The recoil ejection of S from the surface of reconstruction of clean monoclinic HfO$_{2}$(001) in which S was then put in place of O at 2.8 per nm² (outermost S atom with 2 S-Hf bonds to the surface, 8.662 eV recoil along the outward surface normal, 1.06 nm² cell, 0 K, single trajectory) was studied in r²SCAN molecular dynamics, where its gain in potential energy (at 7.59 fs) equals 0.93 eV, its gain in potential energy (at 15.97 fs) equals 2.91 eV, its gain in potential energy (at 24.22 fs) equals 4.63 eV, its gain in potential energy (at 36.74 fs) equals 6.27 eV, its gain in potential energy (at 53.17 fs) equals 7.07 eV and its gain in potential energy (at 71.17 fs) equals 7.52 eV. The recoil ejection of OSiF2(OH) from the surface of amorphous SiO$_{2}$ bearing free OH, reconstructed and then loaded with 5.5 HF per square nanometre (single 14.4 eV recoil event, entire OSiF$_{2}$(OH) fragment knocked perpendicularly away from the surface, initially held by 1 O–Si bond with its O atom 2.54 Å lower than the highest atom, lateral cell area 1.45 nm², 0 K) was studied in r²SCAN molecular dynamics (remark: a learned potential made the glass), where its gain in potential energy (at 134.36 fs) equals 8.86 eV, its gain in potential energy (at 166.43 fs) equals 9.54 eV and its gain in potential energy (at 203.07 fs) equals 9.88 eV. Within r²SCAN molecular dynamics, one impact of a neutral 50 eV Ar atom on uncovered amorphous Al$_{2}$O$_{3}$ surface (impinging along the normal, 0.1 Å from the highest Al atom, its line 0.10 Å from an Al 0.5 Å down from the top and 1.69 Å from an O at the top, 0 K slab, depth counted downward from the host's highest atom, negative above it) (remark: one trajectory, not a mean; a learned potential made the glass) is found to have a gain in potential energy (at 0.8 fs) of -0.03 eV, a gain in potential energy (at 5 fs) of -0.03 eV, a gain in potential energy (at 9.2 fs) of 0.24 eV, a gain in potential energy (at 13.4 fs) of 2.52 eV, a gain in potential energy (at 18.6 fs) of 23.04 eV and a gain in potential energy (at 19.5 fs) of 24.39 eV.